{"compound": "211 MAX phase V2AlC", "system": "dilute limit of La doping", "method": "r2SCAN", "remark": "it replaces Al; with a chemical potential of -0.67 eV for the replaced atom", "solution enthalpy referenced to the pure solute element [eV]": 2.97}